Computed values

We ran r2SCAN on a (010)-oriented surface of Hf$_{2}$NbAl [Cmcm] and found that its specific surface energy is 2.09 J/m2.